First-principles data

At the TASK level, a Si dangling bond (backed by three Si) with Al in place of the Si near the interface of SiO2 on Si0.75Ge0.25(001) strained to Si (within Si₀.₇₅Ge₀.₂₅, 0.8 Å from interface no. 2) (remark: one site in one model; one charge is only metastable; the same calculation in HSE06 missed its lab check) shows a transition level above valence band of Si0.75Ge0.25 (0/-1) of 0.99 eV.

According to r2SCAN, Co on Si's site near the interface of pseudomorphic Si0.75Ge0.25 on Si(001) (2.1 Å deep in Si₀.₇₅Ge₀.₂₅, measured from interface 1, 4-fold coordinated by Si) (remark: one site in one model; one charge is only metastable; not converged with the cell's size) has a transition level above valence band of Si0.75Ge0.25 (+1/0) of -0.08 eV.